First-principles data

compound, space group, case, theory, "near-Fermi-level density of states (DOS, window half-width ≈ 0.4 eV) [states/eV per atom]"
Ge5Si2C, #156, "neutral carbon antisite on the silicon site (next to 4 Ge), under -0.5% of biaxial strain in the (0001) plane (on the ordered crystal's own axes), 32-atom cell", GFN1-xTB (tight binding), 0.165